DFT results

compound, symmetry, functional, result
ZrTi2Co, Cmcm, r2SCAN meta-GGA, logarithmic average phonon frequency ω_log in r2SCAN 15.8 meV; r2SCAN London penetration depth λL in the clean limit 80 nm; clean-limit coherence length (r2SCAN) 15 nm; relative width of the superconducting gap distribution on the Fermi surface (r2SCAN functional) 35 %; λ⟨ω²⟩ (r2SCAN) 345 meV²
V3B4, Immm, r2SCAN meta-GGA, logarithmic average phonon frequency ω_log in r2SCAN 43.1 meV; λ⟨ω²⟩ (r2SCAN) 724 meV²
Nb4SiC3, P63/mmc, r2SCAN meta-GGA, logarithmic average phonon frequency ω_log in r2SCAN 24.8 meV; r2SCAN London penetration depth λL in the clean limit 64 nm; clean-limit coherence length (r2SCAN) 30 nm; relative width of the superconducting gap distribution on the Fermi surface (r2SCAN functional) 21 %; λ⟨ω²⟩ (r2SCAN) 1116 meV²
ThZr5Ni2, Amm2, r2SCAN meta-GGA, logarithmic average phonon frequency ω_log in r2SCAN 10.7 meV; r2SCAN London penetration depth λL in the clean limit 109 nm; clean-limit coherence length (r2SCAN) 12 nm; relative width of the superconducting gap distribution on the Fermi surface (r2SCAN functional) 37 %; λ⟨ω²⟩ (r2SCAN) 218 meV²